{"formula": "BaIn2O4", "sg": "R-3m", "case": "on the lattice of BaBi2O4", "xc": "r2SCAN+D4", "electron band mass [m₀]": 0.36}
{"formula": "Zn2P2O7", "sg": "P21/c", "xc": "PBEsol", "electron band mass [m₀]": 0.42}
{"formula": "vacancy-ordered double perovskite Rb2PtCl6", "sg": "Fm-3m", "case": "+0.5% biaxial strain in the (001) plane", "xc": "HSE06", "remark": "doubtful: the result may have an error that comes from the set-up or the analysis", "electron band mass [m₀]": 0.72}
{"formula": "TiRuAl2", "sg": "F-43m", "case": "+1.5% biaxial strain in the (111) plane", "xc": "LDA", "remark": "doubtful: the gap is so narrow that the bands may be inverted", "electron band mass [m₀]": 0.37}
{"formula": "CH7Ga3O", "sg": "P-1", "case": "-2.4% biaxial strain in the (010) plane", "xc": "rVV10", "remark": "doubtful", "electron band mass [m₀]": 3.65}
{"formula": "C9H5N", "sg": "P-1", "case": "-0.75% biaxial strain in the (001) plane", "xc": "r2SCAN+D3(BJ)", "remark": "doubtful", "electron band mass [m₀]": 1.33}
{"formula": "C2H6Zn", "sg": "P2_1/c", "xc": "r2SCAN+D3(BJ)", "electron band mass [m₀]": 0.76}
{"formula": "Pb4H6Cl10Si4", "sg": "P-1", "case": "-2.4% uniaxial strain along [100]", "xc": "rVV10", "electron band mass [m₀]": 0.78}
{"formula": "AgZrPO5", "sg": "C2/c", "xc": "r2SCAN", "electron band mass [m₀]": 0.55}
{"formula": "K2Cd2STeSe", "sg": "Cm", "case": "-0.75% biaxial strain in the (001) plane", "xc": "r2SCAN", "electron band mass [m₀]": 0.23}
{"formula": "cyclododecasulfur (S)", "case": "+1.5% biaxial strain in the (001) plane", "xc": "rev-vdW-DF2", "remark": "doubtful: the result may have an error that comes from the set-up or the analysis", "electron band mass [m₀]": 0.75}
{"formula": "Cd2ZnS2Se", "sg": "Imm2", "xc": "r2SCAN", "electron band mass [m₀]": 0.14}